formula & symmetry & functional & atomic volume [A^3/atom] \\
\hline
Al6 Ge2 Rh1 & P6̄2m & OFR2 & 16.3 \\